Calculated properties

interstitial H in amorphous InGaZnO4 of low density (5.24 g/cm³) (168-atom sample no. 8, Fermi level at the conduction band minimum, against ½H2) was studied in HISS (remark: a learned potential made the glass; not checked against measurements), where its minimum formation energy among the sites for charge +1 equals -0.75 eV and its most-stable-site formation energy (charge -1, only hydridic H counted at -1) equals 0.28 eV.